DFT results

* zinc oxide (ZnO), (Ag<sub>Zn</sub> + V<sub>O</sub>) complex, net spin 1 μB at charge +2 and 0 μB at charge +1: r2SCAN meta-GGA (remark: one charge would lose its carrier to a band; from an extrapolated curve; such values missed their lab check) Franck–Condon shift d<sub>FC</sub> in charge state +2, from the geometry of charge state +1 0.52 eV